{"compound": "NbBiO₄", "space_group": "C2", "method": "DFT (PBEsol)", "E_onset (α = 10 μm⁻¹) [eV]": 3.470, "R at 589 nm [%]": 20.18, "index of refraction at 589 nm": 2.631, "optical extinction coefficient at a wavelength of 589 nm": 0.000, "index of refraction at 193 nm": 1.999, "optical extinction coefficient at a wavelength of 193 nm": 1.681}
{"compound": "InSrGeH", "space_group": "P3m1", "method": "HISS", "calculated VBM–CBM gap [eV]": 1.12}